DFT results

## SiI4 adsorbed on Si-terminated PtSi(011) (axes b < a < c)
r2SCAN+rVV10//rev-vdW-DF2 results
remark: the same calculation in rev-vdW-DF2 missed its lab check; a pose with a barely broken bond is lower; some starts fell apart, so it may be short-lived
E_ads (negative if bound): -0.77 eV
formation energy taking HI(g), SiH4(g) and H2(g) as reference states: -3.53 eV

## non-crystalline In–Ga–Zn oxide with [In]:[Ga]:[Zn] = 1:3:2, Ga atom (bonded to 4 O at 1.82 to 1.89 Å), defect-free, quenched sample 3
LAK on r2SCAN geometries results
remark: such values missed their lab check; a learned potential made the glass
⁷¹Ga quadrupole coupling C_Q (eQV_zz/h): -17.6 MHz

## chlorinated monoclinic HfO2(-111), with 9.2 Cl per nm², reaction Hf(HCOO)* + 3 Cl* → Hf vacancy + HfCl3(HCOO)(g) at a top Hf atom (originally bonded to 4 O and 3 Cl), 1.31 nm² cell
r2SCAN+rVV10 results
remark: not checked against measurements; a state may be metastable; includes the strain of a crowded layer; may include a rearrangement of the surface
energy to desorb the etch product: 2.36 eV

## amorphous InGaZnO4 of low density (5.24 g/cm³), O atom (bonded to 2 Ga and 1 Zn; 3.86 Å from the defect) at an O vacancy holding two H (charge +2; as one H on metal and a hydroxyl; the missing O was bonded to 2 In and 2 Zn; nearest metals Zn at 1.9 Å, Zn at 2.0 Å, In at 2.3 Å, In at 2.7 Å and Ga at 3.5 Å)
LAK on r2SCAN geometries results
remark: such values missed their lab check; a learned potential made the glass
C_Q (e²qQ/h) of ¹⁷O: 5.35 MHz

## CH3O/IrSi(011), Si-terminated, axes b < a < c
r2SCAN+rVV10//rev-vdW-DF2 results
remark: the same calculation in rev-vdW-DF2 missed its lab check
formation energy taking CH4(g), H2O(g) and H2(g) as reference states: -0.28 eV

## gas-phase formation of InH(CH3)2 and CH3SiH2SiH3 from In(CH3)3 and Si2H6 via ligand exchange
PW6B95-D3(BJ)//ωB97X-D3(BJ) results
remark: not checked against measurements
reaction enthalpy ΔH_r (298 K): -19.2 kJ mol⁻¹

## monoclinic zirconia [#14], Ru_Zr, net spin 1 μB at charge -1 and 0 μB at charge -2
HISS results
remark: such values missed their lab check
ΔE_rel at q = -1, initial geometry q = -2: 0.99 eV
electron–phonon coupling strength (Huang–Rhys factor) in charge state -1, from the geometry of charge state -2: 18
effective phonon energy ħΩ in charge state -1, along the -1/-2 configuration coordinate: 48 meV
ΔE_rel at q = -2, initial geometry q = -1: 0.94 eV
electron–phonon coupling strength (Huang–Rhys factor) in charge state -2, from the geometry of charge state -1: 18
effective phonon energy ħΩ in charge state -2, along the -1/-2 configuration coordinate: 45 meV

## one copper adatom on a 1×1 commensurate tantalum overlayer two atomic layers thick on Mo(110)
transition-state theory on r2SCAN+rVV10 results
remark: not checked against measurements; the added element's arrangement is assumed
adatom hop rate per path along the easy diffusion direction at 25 °C: 1.2e+07 s⁻¹
adatom hop rate per path along the easy diffusion direction at 100 °C: 1.2e+08 s⁻¹
adatom hop rate per path along the easy diffusion direction at 250 °C: 1.7e+09 s⁻¹
adatom hop rate per path along the easy diffusion direction at 400 °C: 7.5e+09 s⁻¹

## the reaction RuF* → Ru* + F* on Ru(0001) precovered with 15.7 Si per nm², 1.02 nm² cell
RPBE//rev-vdW-DF2 results
remark: the barrier may be too high, as the path starts above the reactants' lowest state; the saddle has no imaginary mode on a rigid slab; the layer is metastable; an earlier saddle may be higher
activation barrier relative to the adsorbed reactant: 0.64 eV
reverse reaction barrier with respect to separately adsorbed products: 0.56 eV
change in transition-state energy from the clean surface, with both energies relative to the gas: -1.58 eV

## non-crystalline In–Ga–Zn oxide with [In]:[Ga]:[Zn] = 4:2:3, O atom (bonded to 1 In, 1 Ga and 1 Zn; 2.22 Å from the defect) at interstitial H (charge +1; as a hydroxyl; nearest metals In at 2.6 Å, In at 2.7 Å, Zn at 2.9 Å, In at 3.2 Å and In at 3.3 Å)
LAK on r2SCAN geometries results
remark: such values missed their lab check; a learned potential made the glass; the sign means little, as η is near 1
C_Q (e²qQ/h) of ¹⁷O: -3.50 MHz

## SF6 on clean AlN(10-10), coverage 1.08 per nm², reacted: split into SF3 (on N) and 3 × F (on Al), 3 S-F bonds opened
RPBE-D3//r2SCAN+rVV10 results
remark: not checked against measurements; other products may be lower
reactive chemisorption energy, gas-phase reference (negative = exothermic): -5.35 eV

## gaseous Si(NEtMe)(OMe)3, name: (ethylmethylamino)trimethoxysilane
ωB97M-V//ωB97X-D3(BJ) results
N 2p contribution to the orbital from which the electron is removed in vertical ionisation: 68 %
H 1s contribution to the orbital from which the electron is removed in vertical ionisation: 13 %
C 2p contribution to the orbital from which the electron is removed in vertical ionisation: 8 %
O 2p contribution to the orbital from which the electron is removed in vertical ionisation: 6 %
RMS radius of the vertically ionized orbital: 1.6 angstrom

## gaseous MoCp(CO)⁺, triplet, cation of: carbonyl(cyclopentadienyl)molybdenum
B2GP-PLYP-D3(BJ)//ωB97X-D3(BJ) results
quintet-state electronic energy with respect to the triplet state: 0.48 eV

## polar orthorhombic (Pca21) Hf0.5Zr0.5O2 with Ga on 3.12% of the cation sites and F on 1.56% of the anion sites, stress-free, one quasi-random Zr16Hf15GaO63F cell, uniform polarization reversal through the tetragonal structure
GGA-PBEsol results
remark: the same calculation in r2SCAN+rVV10 missed its lab check; real films switch at far lower fields
intrinsic E_c from the steepest slope of the path (forward): 12.7 MV/cm
backward intrinsic coercive field (maximum-slope estimate from the switching path): 10.7 MV/cm

## non-crystalline In–Ga–Zn oxide with [In]:[Ga]:[Zn] = 3:2:1, O atom (bonded to 2 In and 1 Ga at 1.78 to 2.30 Å), defect-free, quenched sample 2
r2SCAN with semicore states results
remark: such values missed their lab check; a learned potential made the glass
C_Q (e²qQ/h) of ¹⁷O: 4.82 MHz

## oxygen vacancy near the a-Al2O3/a-InGa3Zn2O8 interface, 1.2 Å into the amorphous Al2O3 from interface 1, at a site bonded to 2 Al + 1 Ga
TASK results
remark: one site in one model; a metastable level in HSE06; includes a wider rearrangement of the stack; not converged with the cell's size; the same calculation in HSE06 missed its lab check
ε(+1/0) − E_VBM, a-InGa3Zn2O8: 1.98 eV

## 4H-SiC [P63mc], vacancy of C next to a vacancy of C, 4H polytype, charge -2, on the C site with 4 Si at 1.89 Å
r²SCAN results
remark: such values missed their lab check
C 1s E_B(defective) − E_B(pristine), initial state only, single atom, 3rd highest value of 3 kinds of site at 2.6 Å from the defect centre: -0.91 eV
C 1s BE(defective) − BE(pristine), initial state only, single atom, 2nd highest value of 3 kinds of site at 2.6 Å from the defect centre: -0.82 eV
initial-state ΔE_B(C 1s), defective minus perfect crystal, for a single atom 2.6 Å from the defect centre (highest signed value of 3 site types there): -0.68 eV
initial-state C 1s BE shift vs. pristine bulk (one atom, 2.8 Å from defect center): -1.03 eV
C 1s binding energy shift from the defect-free crystal in the initial-state approximation, for one atom 3.4 Å from the defect centre (lower value of 2 site types at this distance): -0.68 eV
initial-state ΔE_B(C 1s) w.r.t. perfect crystal (one atom at r = 3.4 Å from defect center, higher-valued of 2 site types at this r): -0.37 eV

## Si(CH3)3–CH3 + H3O⁺(aq) (Si–C acid hydrolysis, low-k OSG cluster model), 3 further explicit waters, etchant at 1 mol/L, dissociative path
DLPNO-CCSD(T)/CBS//B3LYP-D4 plus ωB97M-V/SMD solvation results
remark: this method missed its lab check; the change with temperature is unreliable; probably too high, as the hydronium must stay beside the bond
log10(k_Eyring/s⁻¹) per bond at 80 °C with 1 mol/L etchant: -13.1
log10(k_Eyring/s⁻¹) per bond at 160 °C with 1 mol/L etchant: -9.8

## rhombohedral Ca3Pd2 [#148], r2SCAN structure
PBEsol + Boltzmann transport with a constant relaxation time results
remark: the same calculation in r2SCAN missed its lab check on Hall coefficients for a constant mean free path; a component's sign depends on the scattering that is assumed
295 K ordinary Hall coeff. (low field, B along a, − for electrons, + for holes): -3.80 ×10⁻¹⁰ m³/C
low-field ordinary R_H (295 K, H ∥ c): -12.5 ×10⁻¹⁰ m³/C
low-field ordinary Hall constant at 295 K, averaged over field directions (positive if hole-like): -6.70 ×10⁻¹⁰ m³/C

## the gas-phase reaction Mg(nPr)2 → MgH(nPr) + propene
PBE0-D3(BJ) results
magnitude of the imaginary frequency at the transition state: 725 cm⁻¹
interatomic distance between carbon and hydrogen in the transition state, for the bond that breaks: 1.725 angstrom
interatomic distance between magnesium and carbon in the transition state, for the bond that breaks: 2.242 angstrom
Mg-H distance of the forming bond at the TS: 1.798 angstrom

## Si(001)-(2×1)-H surface with the in-plane lattice strained −3.0% from its unstrained value, reaction H* + H* → H2(g) (recombinative desorption) with one atom from each of two neighbouring top atoms that aren't dimerised (SiH-H and SiH-H), 2.22 nm² cell
RPBE//r2SCAN+rVV10 results
remark: r2SCAN+rVV10 missed its lab check on barriers; a lower path may exist
activation barrier: 2.49 eV
reverse barrier from the adsorbed products: 2.65 eV

## tetragonal pentatungsten trisilicide (W5Si3) [#140], N substituting for W in an off-center position, the 16k W site
RPBE results
remark: not checked against measurements
relative formation energy of N (most stable site = 0) under extreme W-rich conditions, at which a native defect forms at no energy cost: 1.31 eV
relative formation energy of N (most stable site = 0) under extreme Si-rich conditions, at which a native defect forms at no energy cost: 0.80 eV
relative formation energy of N (most stable site = 0) at chemical potentials midway between the two limits: 0.80 eV

## the reaction CH3NH2* → CH2NH2* + H* on Si-terminated C54-TiSi2(111)
r2SCAN+rVV10//rev-vdW-DF2 results
remark: not checked against measurements
energy of reaction with all species adsorbed separately: 0.23 eV

## the gas-phase reaction Si(OH)4 → Si(OH)3 + OH
r2SCAN-D4//PBE0-D3(BJ) results
remark: not checked against measurements
bond dissociation enthalpy, ΔH_298: 547.7 kJ mol⁻¹

## OH-terminated α-Al2O3(0001) with 15.3 bridging OH nm⁻², band of the O-H stretch of hydrogen-bonded OH bonded to two Al (mixed with the O-H stretch of weakly hydrogen-bonded OH bonded to two Al; the highest in wavenumber of 3 such; one mode per cell) at the reacting site after the step O-H* + SiMe3Cl → O-SiMe3* + HCl, 1.4 nm² cell
HSE06-D3(BJ) results
remark: not checked against measurements; the product may have lower forms
I_IR per cell (E ⊥ surface): 110 km/mol

## the gas-phase dissociation Rh(iPr-amd)(CO)⁻ → Rh(CO)⁻ + iPr-amd, iPr-amd: N,N'-diisopropylacetamidinato
ωB97M-V//ωB97X-D3(BJ) results
remark: not checked against measurements
energy change on dissociation at 0 K: 3.42 eV

## aqueous oxidation of the Si-H bond of Si(OSiH3)3-H (a cluster model of silicon's native oxide) by peracetic acid with HF, 3 further explicit waters, etchant at 1 mol/L, its parts already together, multistep oxidation
PBE0-D3(BJ)/SMD//B3LYP-D4 results
remark: this method missed its lab check; in ωB97M-V/SMD it lies below a neighboring minimum, so is no barrier from that side
Gibbs energy of activation for TS1 measured from the separated reactants (Si-O formation and H transfer, 25 °C): 72.3 kJ mol⁻¹

## aqueous [Rh(OH)2(H2O)4]⁺ ion, octahedral, singlet
B3LYP-D4/C-PCM with no outer waters results
length of the Rh–O(H) bond: 1.972 angstrom
shortest bond distance between rhodium and an aqua ligand: 2.056 angstrom
longest Rh–O(H2O) bond: 2.140 angstrom

## amorphous SiO2 with 4.1 OH per nm², band of the bend of OH bonded to Si (mixed with the rock of CH2 bonded to C and N; rock of CH3 bonded to C; the 2nd highest in wavenumber of 3 such; 2 modes per cell) at the reacting site after the step O-H* + Hf(NEtMe)4 → O-Hf(NEtMe)3* + HNEtMe, 1.5 nm² cell
r2SCAN+rVV10 results
remark: one small patch, and a learned potential made the glass; the product may have lower forms
assigned motion's contribution to the vibrational band: 33 %

## gas-phase dissociative electron attachment e⁻ + GeCl(NMe2)2 → GeCl(NMe2) + NMe2⁻
B2GP-PLYP-D3(BJ)//ωB97X-D3(BJ) results
remark: not checked against measurements
reaction threshold energy from thermochemistry at 0 K: 0.49 eV

## amorphous In-Ga-Zn oxide (In:Ga:Zn = 1:3:6), Ga atom (bonded to 4 O; 3.95 Å from the defect) at an O vacancy (charge +2; the missing O was bonded to 1 Ga and 3 Zn; nearest metals Zn at 2.1 Å, Ga at 2.3 Å, Zn at 2.5 Å, Zn at 2.6 Å and Zn at 3.1 Å)
LAK on r2SCAN geometries results
remark: such values missed their lab check; a learned potential made the glass; includes a lasting rearrangement of the glass
⁷¹Ga quadrupole coupling C_Q (eQV_zz/h): -11.4 MHz

## breakdown of RhCl(CO)2* into RhCl(CO)* and CO* on an Rh(111) surface carrying a preadsorbed O layer of 6.0 atoms per nm², 1.01 nm² cell
RPBE//rev-vdW-DF2 results
remark: the barrier may be too high, as the path starts above the reactants' lowest state
activation barrier relative to the adsorbed reactant: 0.67 eV
E_TS − E(gas-phase reactant): -0.36 eV
change in transition-state energy from the clean surface, with both energies relative to the gas: 1.30 eV